Relaxed structures from a DFT study of S on Si's site at the Frank partial of interstitial type in Si (Fd-3m)

They can include metastable forms and reference structures, such as a clean host or a free molecule. Learned potentials proposed many of the starting structures, and made any amorphous part.

The defect in the dipole's cell (SSi623), relaxed in r2SCAN:
624
Lattice="20.0514 -20.3168 -0.0005 20.2121 20.3168 -0.0013 0 0 15.3992" pbc="T T T"
Si 25.358 -12.39 0.022
Si 18.643 -9.758 0.016
Si 14.102 -9.159 0.001
Si 20.893 -9.009 0.041
Si 14.13 -6.768 0.041
Si 25.555 6.777 0.041
Si 18.802 9.021 0.039
Si 25.581 9.17 0.002
Si 21.051 9.77 0.017
Si 14.344 12.404 0.02
Si 25.374 -10.047 0.061
Si 27.661 -9.517 0.105
Si 27.658 -7.135 0.12
Si 20.922 -6.659 0.08
Si 29.922 -6.553 0.132
Si 23.202 -5.971 0.101
Si 16.363 -5.9 0.066
Si 23.244 -3.596 0.141
Si 16.385 -3.521 0.118
Si 11.804 -2.81 0.119
Si 18.66 -2.74 0.129
Si 21.032 2.747 0.129
Si 27.885 2.817 0.119
Si 23.308 3.526 0.118
Si 16.453 3.603 0.141
Si 23.324 5.906 0.066
Si 16.497 5.98 0.1
Si 9.78 6.563 0.133
Si 18.775 6.669 0.079
Si 12.045 7.145 0.121
Si 12.052 9.527 0.105
Si 14.333 10.06 0.059
Si 29.938 -4.156 0.176
Si 25.53 -2.888 0.168
Si 18.71 -0.368 0.193
Si 20.983 0.375 0.193
Si 14.169 2.89 0.169
Si 9.759 4.166 0.177
Si 25.515 -0.467 0.281
Si 14.181 0.465 0.281
Si 11.919 -0.295 0.425
Si 27.774 0.302 0.424
Si 8.303 -1.34 1.473
Si 31.386 1.35 1.47
Si 6.016 -1.136 1.598
Si 33.674 1.149 1.594
Si 35.848 -1.94 1.736
Si 33.737 -1.112 1.651
Si 5.956 1.126 1.655
Si 3.846 1.958 1.738
Si 37.811 1.983 1.728
Si 22.092 18.352 1.731
Si 19.946 19.167 1.749
Si 19.748 -19.136 1.751
Si 17.551 -15.992 1.832
Si 6.395 -4.77 1.839
Si 8.512 -3.636 1.839
Si 31.173 3.645 1.838
Si 33.289 4.782 1.836
Si 22.138 16.009 1.834
Si 24.116 -16.059 1.868
Si 19.746 -15.2 1.851
Si 26.443 -13.251 1.945
Si 13.055 -13.209 1.865
Si 19.749 -12.87 1.89
Si 15.239 -12.23 1.882
Si 21.984 -12.142 1.92
Si 15.255 -9.874 1.925
Si 10.792 -9.571 1.885
Si 10.859 -7.196 1.886
Si 33.336 -4.728 1.895
Si 35.631 -4.241 1.867
Si 6.362 4.741 1.898
Si 28.821 7.205 1.883
Si 22.198 9.029 1.945
Si 28.881 9.581 1.887
Si 24.427 9.883 1.923
Si 17.712 12.157 1.918
Si 24.44 12.242 1.885
Si 19.946 12.886 1.896
Si 26.624 13.219 1.865
Si 13.258 13.263 1.944
Si 19.943 15.218 1.852
Si 28.754 -10.438 2.027
Si 22.008 -9.809 1.964
Si 24.287 -9.181 1.989
Si 17.484 -9.015 1.958
Si 31.006 -7.488 2.041
Si 24.309 -6.819 2.022
Si 17.517 -6.658 1.989
Si 26.59 -6.2 2.048
Si 12.974 -6.024 1.969
Si 19.779 -5.883 2.007
Si 12.972 -3.592 2.035
Si 24.46 2.741 2.05
Si 19.881 3.528 2.05
Si 26.717 3.599 2.033
Si 19.915 5.892 2.007
Si 26.709 6.033 1.968
Si 13.111 6.208 2.048
Si 22.176 6.666 1.987
Si 15.391 6.829 2.022
Si 8.697 7.5 2.042
Si 15.417 9.193 1.987
Si 17.691 9.821 1.961
Si 10.967 10.448 2.029
Si 26.625 -3.793 2.083
Si 19.813 -3.519 2.05
Si 28.903 -3.148 2.136
Si 22.1 -2.79 2.069
Si 15.233 -2.747 2.056
Si 22.122 -0.414 2.125
Si 17.572 0.419 2.126
Si 17.595 2.797 2.069
Si 10.794 3.157 2.136
Si 13.073 3.8 2.083
Si 15.31 -0.348 2.182
Si 24.386 0.346 2.178
Si 28.811 -0.711 2.423
Si 10.881 0.719 2.425
Si 8.831 -0.07 3.335
Si 30.862 0.078 3.331
Si 5.038 -1.926 3.545
Si 34.649 1.941 3.541
Si 32.538 -1.584 3.571
Si 2.883 -1.153 3.646
Si 36.806 1.177 3.644
Si 7.158 1.596 3.574
Si 20.758 -18.326 3.683
Si 36.846 -1.137 3.66
Si 2.843 1.163 3.663
Si 18.933 18.36 3.677
Si 20.822 -15.977 3.781
Si 23.046 -15.258 3.798
Si 16.449 -15.229 3.762
Si 16.405 -12.908 3.802
Si 23.079 -12.946 3.84
Si 18.621 -12.105 3.813
Si 11.927 -10.238 3.812
Si 14.079 -9.157 3.837
Si 9.709 -6.541 3.8
Si 5.19 -4.216 3.755
Si 9.736 -4.152 3.787
Si 32.252 -3.87 3.817
Si 7.447 3.882 3.819
Si 29.947 4.16 3.785
Si 34.492 4.23 3.752
Si 29.965 6.547 3.798
Si 32.089 7.718 3.787
Si 27.737 10.242 3.813
Si 21.058 12.112 3.825
Si 27.793 12.606 3.794
Si 23.272 12.918 3.807
Si 16.621 12.962 3.84
Si 23.234 15.241 3.764
Si 16.65 15.277 3.795
Si 18.866 16.016 3.772
Si 25.362 -12.389 3.871
Si 25.4 -10.048 3.897
Si 18.651 -9.772 3.887
Si 27.679 -9.517 3.946
Si 20.898 -9.006 3.897
Si 14.124 -6.769 3.894
Si 20.924 -6.658 3.928
Si 16.366 -5.924 3.925
Si 23.324 5.905 3.916
Si 18.775 6.67 3.929
Si 25.556 6.777 3.89
Si 18.803 9.021 3.889
Si 25.581 9.17 3.851
Si 21.052 9.77 3.867
Si 14.328 10.059 3.908
Si 14.342 12.403 3.869
Si 27.661 -7.135 3.968
Si 29.924 -6.551 3.981
Si 23.204 -5.971 3.95
Si 29.94 -4.154 4.025
Si 23.244 -3.596 3.991
Si 16.39 -3.533 3.979
Si 25.53 -2.888 4.018
Si 11.802 -2.808 3.969
Si 18.662 -2.743 3.981
Si 18.71 -0.37 4.044
Si 20.983 0.374 4.043
Si 21.033 2.746 3.979
Si 27.883 2.816 3.968
Si 14.167 2.895 4.018
Si 23.308 3.525 3.967
Si 16.453 3.605 3.99
Si 9.76 4.167 4.027
Si 16.497 5.981 3.95
Si 9.78 6.563 3.982
Si 12.045 7.145 3.969
Si 12.044 9.528 3.953
Si 25.515 -0.468 4.13
Si 14.178 0.474 4.13
Si 11.918 -0.293 4.275
Si 27.774 0.302 4.274
Si 8.304 -1.34 5.323
Si 31.385 1.347 5.319
Si 6.016 -1.135 5.448
Si 33.673 1.15 5.444
Si 33.737 -1.112 5.502
Si 5.958 1.126 5.505
Si 19.747 -19.14 5.599
Si 35.847 -1.94 5.586
Si 3.848 1.958 5.588
Si 37.813 1.987 5.579
Si 22.092 18.352 5.58
Si 19.945 19.164 5.597
Si 24.119 -16.058 5.718
Si 17.549 -15.985 5.682
Si 19.738 -15.174 5.718
Si 19.744 -12.825 5.742
Si 15.214 -12.246 5.721
Si 10.785 -9.571 5.736
Si 10.855 -7.196 5.736
Si 6.395 -4.77 5.689
Si 33.335 -4.728 5.745
Si 35.631 -4.241 5.717
Si 8.512 -3.636 5.689
Si 31.168 3.641 5.688
Si 6.364 4.742 5.748
Si 33.282 4.775 5.685
Si 33.247 7.099 5.71
Si 28.82 7.204 5.733
Si 28.878 9.579 5.737
Si 24.44 12.241 5.735
Si 19.946 12.885 5.746
Si 26.623 13.219 5.715
Si 19.943 15.218 5.702
Si 22.138 16.009 5.683
Si 26.446 -13.25 5.794
Si 21.994 -12.138 5.773
Si 15.189 -9.894 5.773
Si 22.06 -9.809 5.785
Si 24.325 -9.178 5.822
Si 17.391 -9.035 5.763
Si 12.966 -6.021 5.817
Si 26.709 6.032 5.819
Si 22.177 6.666 5.837
Si 22.199 9.029 5.795
Si 15.415 9.193 5.835
Si 17.69 9.821 5.811
Si 24.428 9.882 5.773
Si 17.712 12.157 5.768
Si 13.257 13.263 5.794
Si 28.749 -10.438 5.881
Si 31.005 -7.488 5.891
Si 24.315 -6.816 5.87
Si 17.523 -6.669 5.869
Si 26.595 -6.198 5.897
Si 19.785 -5.891 5.859
Si 26.628 -3.791 5.933
Si 12.97 -3.588 5.884
Si 19.812 -3.524 5.903
Si 22.102 -2.793 5.92
Si 15.228 -2.734 5.9
Si 24.46 2.74 5.899
Si 17.596 2.799 5.918
Si 19.882 3.528 5.899
Si 26.716 3.598 5.883
Si 13.072 3.802 5.934
Si 19.916 5.892 5.857
Si 13.111 6.21 5.898
Si 15.39 6.829 5.872
Si 8.699 7.5 5.892
Si 10.963 10.449 5.882
Si 28.905 -3.146 5.985
Si 22.121 -0.416 5.975
Si 15.308 -0.339 6.028
Si 24.386 0.345 6.028
Si 17.571 0.422 5.975
Si 10.794 3.158 5.986
Si 28.812 -0.709 6.274
Si 10.88 0.72 6.275
Si 8.83 -0.069 7.185
Si 30.862 0.077 7.182
Si 5.039 -1.926 7.394
Si 32.537 -1.585 7.421
Si 7.158 1.597 7.425
Si 34.649 1.943 7.391
Si 20.76 -18.332 7.526
Si 2.884 -1.155 7.496
Si 36.846 -1.136 7.509
Si 2.846 1.161 7.512
Si 36.805 1.179 7.493
Si 18.932 18.36 7.526
Si 20.829 -15.987 7.621
Si 23.049 -15.258 7.646
Si 16.448 -15.232 7.614
Si 5.191 -4.217 7.604
Si 9.736 -4.152 7.637
Si 29.946 4.161 7.636
Si 34.487 4.232 7.603
Si 29.965 6.547 7.65
Si 32.089 7.718 7.644
Si 27.793 12.606 7.644
Si 23.234 15.241 7.614
Si 16.65 15.276 7.645
Si 18.866 16.016 7.622
Si 16.358 -12.907 7.656
Si 23.084 -12.946 7.692
Si 25.366 -12.389 7.721
Si 18.563 -12.117 7.672
Si 11.918 -10.237 7.666
S 18.435 -9.806 7.703
Si 14.06 -9.153 7.701
Si 14.115 -6.763 7.741
Si 9.708 -6.54 7.651
Si 32.251 -3.871 7.667
Si 7.447 3.882 7.67
Si 25.557 6.777 7.741
Si 18.803 9.022 7.738
Si 25.582 9.169 7.702
Si 21.051 9.77 7.717
Si 27.737 10.242 7.665
Si 21.058 12.112 7.675
Si 14.342 12.403 7.719
Si 23.272 12.918 7.656
Si 16.621 12.962 7.69
Si 25.385 -10.047 7.76
Si 27.669 -9.518 7.804
Si 21.201 -8.93 7.752
Si 27.659 -7.135 7.82
Si 20.942 -6.63 7.781
Si 29.923 -6.552 7.831
Si 23.222 -5.959 7.801
Si 16.346 -5.89 7.766
Si 23.257 -3.584 7.842
Si 16.383 -3.51 7.818
Si 11.801 -2.807 7.819
Si 18.66 -2.739 7.829
Si 21.033 2.747 7.828
Si 27.885 2.818 7.818
Si 23.309 3.525 7.817
Si 16.453 3.606 7.84
Si 23.325 5.905 7.766
Si 16.497 5.982 7.8
Si 9.78 6.564 7.832
Si 18.775 6.67 7.779
Si 12.045 7.146 7.82
Si 12.045 9.528 7.803
Si 14.328 10.06 7.758
Si 29.939 -4.154 7.876
Si 25.54 -2.879 7.868
Si 18.71 -0.366 7.893
Si 20.984 0.375 7.893
Si 14.167 2.896 7.868
Si 9.76 4.167 7.877
Si 25.52 -0.463 7.98
Si 14.178 0.475 7.981
Si 11.918 -0.292 8.125
Si 27.777 0.306 8.124
Si 8.303 -1.34 9.172
Si 31.386 1.348 9.169
Si 6.016 -1.135 9.297
Si 33.673 1.15 9.294
Si 19.747 -19.139 9.446
Si 35.848 -1.94 9.434
Si 33.737 -1.112 9.351
Si 5.958 1.126 9.354
Si 3.848 1.959 9.437
Si 37.813 1.989 9.427
Si 22.092 18.352 9.43
Si 19.945 19.164 9.446
Si 17.549 -15.984 9.533
Si 19.737 -15.168 9.531
Si 6.395 -4.77 9.539
Si 8.512 -3.636 9.539
Si 31.168 3.642 9.538
Si 33.283 4.776 9.539
Si 22.138 16.009 9.533
Si 24.119 -16.058 9.568
Si 26.447 -13.25 9.647
Si 19.744 -12.817 9.596
Si 15.216 -12.246 9.599
Si 21.997 -12.135 9.617
Si 15.196 -9.893 9.618
Si 10.786 -9.571 9.593
Si 10.856 -7.197 9.586
Si 33.335 -4.728 9.595
Si 35.631 -4.241 9.566
Si 6.365 4.742 9.598
Si 33.248 7.1 9.567
Si 28.82 7.204 9.585
Si 22.199 9.029 9.645
Si 28.879 9.579 9.59
Si 24.428 9.882 9.623
Si 17.712 12.157 9.618
Si 24.44 12.241 9.585
Si 19.946 12.886 9.596
Si 26.623 13.219 9.565
Si 13.257 13.263 9.644
Si 19.943 15.218 9.551
Si 28.75 -10.437 9.734
Si 22.074 -9.809 9.7
Si 24.336 -9.178 9.707
Si 17.398 -9.032 9.675
Si 31.005 -7.488 9.741
Si 24.317 -6.816 9.725
Si 17.524 -6.664 9.656
Si 26.596 -6.197 9.75
Si 12.967 -6.02 9.672
Si 19.786 -5.887 9.707
Si 12.97 -3.588 9.734
Si 19.813 -3.521 9.748
Si 24.46 2.74 9.75
Si 19.882 3.528 9.749
Si 26.716 3.598 9.734
Si 19.916 5.893 9.707
Si 26.709 6.032 9.669
Si 13.111 6.21 9.748
Si 22.177 6.666 9.687
Si 15.391 6.829 9.722
Si 8.699 7.5 9.743
Si 15.415 9.193 9.685
Si 17.69 9.821 9.66
Si 10.963 10.449 9.732
Si 26.629 -3.79 9.784
Si 28.906 -3.145 9.836
Si 22.102 -2.791 9.768
Si 15.227 -2.733 9.75
Si 22.121 -0.415 9.825
Si 17.571 0.423 9.825
Si 17.596 2.799 9.768
Si 10.794 3.158 9.837
Si 13.072 3.802 9.784
Si 15.308 -0.338 9.879
Si 24.386 0.346 9.878
Si 28.813 -0.709 10.124
Si 10.88 0.72 10.125
Si 8.83 -0.069 11.035
Si 30.863 0.079 11.033
Si 5.037 -1.925 11.244
Si 34.65 1.942 11.241
Si 32.538 -1.583 11.271
Si 2.883 -1.152 11.345
Si 36.806 1.178 11.341
Si 7.158 1.596 11.274
Si 20.757 -18.321 11.37
Si 36.847 -1.137 11.358
Si 2.842 1.164 11.36
Si 18.933 18.36 11.376
Si 20.821 -15.971 11.46
Si 23.047 -15.257 11.495
Si 16.45 -15.228 11.466
Si 16.406 -12.907 11.511
Si 23.08 -12.945 11.543
Si 18.622 -12.104 11.535
Si 11.93 -10.238 11.517
Si 18.657 -9.771 11.543
Si 9.709 -6.54 11.502
Si 5.19 -4.216 11.454
Si 9.736 -4.152 11.487
Si 32.253 -3.869 11.517
Si 7.447 3.882 11.52
Si 29.947 4.16 11.487
Si 34.493 4.231 11.453
Si 29.966 6.547 11.501
Si 32.089 7.718 11.499
Si 27.737 10.242 11.516
Si 21.058 12.112 11.524
Si 27.793 12.606 11.494
Si 23.272 12.918 11.506
Si 16.621 12.962 11.54
Si 23.234 15.241 11.464
Si 16.65 15.277 11.494
Si 18.866 16.016 11.472
Si 25.363 -12.388 11.572
Si 25.407 -10.047 11.627
Si 14.084 -9.157 11.562
Si 20.903 -9.005 11.586
Si 14.125 -6.768 11.588
Si 20.925 -6.657 11.631
Si 16.366 -5.92 11.608
Si 23.324 5.906 11.616
Si 16.497 5.982 11.65
Si 18.775 6.67 11.628
Si 25.557 6.777 11.591
Si 18.803 9.022 11.588
Si 25.581 9.17 11.552
Si 21.051 9.77 11.566
Si 14.328 10.059 11.609
Si 14.342 12.403 11.57
Si 27.684 -9.517 11.664
Si 27.662 -7.134 11.672
Si 29.925 -6.551 11.682
Si 23.206 -5.97 11.651
Si 29.94 -4.154 11.726
Si 23.244 -3.595 11.691
Si 16.389 -3.529 11.657
Si 25.531 -2.887 11.718
Si 11.802 -2.808 11.669
Si 18.662 -2.741 11.677
Si 18.71 -0.368 11.741
Si 20.983 0.375 11.742
Si 21.033 2.747 11.678
Si 27.884 2.816 11.669
Si 14.167 2.896 11.718
Si 23.309 3.526 11.667
Si 16.453 3.605 11.69
Si 9.76 4.167 11.727
Si 9.78 6.564 11.683
Si 12.045 7.145 11.671
Si 12.044 9.528 11.654
Si 25.515 -0.467 11.83
Si 14.178 0.474 11.831
Si 11.918 -0.293 11.975
Si 27.774 0.302 11.974
Si 8.303 -1.34 13.022
Si 31.387 1.35 13.019
Si 6.016 -1.136 13.147
Si 33.674 1.149 13.144
Si 33.737 -1.112 13.202
Si 5.956 1.126 13.204
Si 19.749 -19.135 13.292
Si 35.848 -1.94 13.284
Si 3.846 1.958 13.287
Si 37.811 1.984 13.278
Si 22.092 18.352 13.279
Si 19.947 19.168 13.294
Si 24.116 -16.059 13.418
Si 17.551 -15.991 13.384
Si 19.746 -15.199 13.401
Si 13.056 -13.209 13.416
Si 15.239 -12.23 13.438
Si 10.794 -9.571 13.443
Si 10.859 -7.196 13.435
Si 6.395 -4.77 13.388
Si 33.336 -4.728 13.445
Si 35.631 -4.241 13.416
Si 8.512 -3.636 13.389
Si 31.173 3.645 13.388
Si 6.362 4.741 13.448
Si 33.289 4.782 13.388
Si 28.822 7.205 13.435
Si 28.883 9.582 13.439
Si 24.44 12.242 13.435
Si 19.946 12.886 13.445
Si 26.623 13.219 13.414
Si 19.943 15.218 13.401
Si 22.138 16.009 13.383
Si 26.444 -13.251 13.496
Si 19.75 -12.869 13.451
Si 21.985 -12.142 13.469
Si 15.257 -9.873 13.471
Si 22.01 -9.808 13.513
Si 24.289 -9.181 13.537
Si 17.485 -9.014 13.48
Si 17.518 -6.657 13.534
Si 12.974 -6.024 13.52
Si 26.709 6.033 13.519
Si 22.176 6.666 13.537
Si 22.198 9.029 13.495
Si 15.417 9.192 13.535
Si 17.691 9.821 13.51
Si 24.426 9.883 13.473
Si 17.712 12.157 13.468
Si 13.258 13.263 13.494
Si 28.756 -10.438 13.59
Si 31.007 -7.488 13.592
Si 24.31 -6.818 13.573
Si 26.591 -6.2 13.598
Si 19.779 -5.882 13.558
Si 26.625 -3.793 13.633
Si 12.972 -3.592 13.582
Si 19.813 -3.519 13.599
Si 22.1 -2.79 13.618
Si 15.233 -2.745 13.595
Si 24.461 2.741 13.599
Si 17.595 2.797 13.617
Si 19.881 3.528 13.599
Si 26.717 3.599 13.583
Si 13.073 3.8 13.635
Si 19.915 5.892 13.556
Si 13.111 6.208 13.599
Si 15.391 6.829 13.572
Si 8.698 7.5 13.593
Si 10.968 10.448 13.586
Si 28.903 -3.147 13.686
Si 22.122 -0.414 13.675
Si 15.309 -0.347 13.724
Si 24.386 0.347 13.728
Si 17.572 0.42 13.674
Si 10.794 3.157 13.687
Si 28.812 -0.71 13.973
Si 10.881 0.719 13.975
Si 8.83 -0.069 14.885
Si 30.863 0.079 14.881
Si 5.04 -1.928 15.094
Si 32.537 -1.584 15.121
Si 7.156 1.596 15.124
Si 34.65 1.942 15.091
Si 20.761 -18.339 15.226
Si 2.885 -1.157 15.195
Si 36.846 -1.139 15.209
Si 2.847 1.157 15.211
Si 36.805 1.175 15.192
Si 18.935 18.364 15.226
Si 20.829 -15.996 15.321
Si 23.046 -15.259 15.346
Si 16.452 -15.226 15.314
Si 5.191 -4.218 15.304
Si 9.737 -4.152 15.337
Si 29.95 4.161 15.336
Si 34.495 4.231 15.302
Si 29.971 6.55 15.349
Si 32.099 7.721 15.343
Si 27.794 12.607 15.344
Si 23.234 15.241 15.314
Si 16.651 15.278 15.344
Si 18.868 16.019 15.322
Si 16.413 -12.904 15.356
Si 23.078 -12.946 15.391
Si 18.628 -12.097 15.374
Si 11.944 -10.233 15.365
Si 9.711 -6.54 15.351
Si 32.251 -3.87 15.367
Si 7.445 3.881 15.369
Si 27.737 10.243 15.364
Si 21.058 12.112 15.374
Si 23.272 12.918 15.356
Si 16.623 12.964 15.39
